Q: What does DFT (r2SCAN) give for a silicon-on-oxygen substitution in Al₂MgO₄ spinel (remark: this charge state isn't settled)?
A: The nearest-neighbour Si–O distance, charge state +5 is 1.76 Å, the Si dopant offset from the lattice site at q = +5 is 2.17 Å, the nearest-neighbour Si–O distance, charge state +4 is 1.78 Å, the Si dopant offset from the lattice site at q = +4 is 1.35 Å, the nearest-neighbour Si–Al distance, charge state +1 is 2.44 Å and the Si dopant offset from the lattice site at q = +1 is 0.68 Å.